DFT results

compound, space group, functional, remark, "E_mix (ref. GeTe and SnTe, both R3m) [meV/atom]"
ordered Sn0.25Ge0.75Te, R3m, vdW-DF, doubtful: it includes the strain energy of another functional's geometry, 6.137
ordered Sn0.5Ge0.5Te, Pm, HSE06, doubtful: it includes the strain energy of another functional's geometry, 23.91